DFT results

Crystal & Theory & Remark & Ead, free-atom reference (negative for exothermic adsorption) [eV] \\
\hline
single Bi adatom on Cl-terminated Si(111) (one Cl per surface Si atom) & rev-vdW-DF2 & the same calculation in r2SCAN+rVV10 missed its lab check on metal adatoms; the adatom is metastable, as it's lower once it enters or rearranges the surface & -0.183 \\